Simulation summary

When LiSr2AuO4 (P4/mmm, tetragonal) is calculated with DFT (r2SCAN), the crystallographic density Dx is 6.585 g cm⁻³, the mean nearest-neighbour (NN) spacing is 2.177 Å, the length of lattice vector a is 5.716 Å, the lattice constant c is 3.420 Å and the mean bond length between the Au site and its 4 nearest neighbours is 2.019 Å.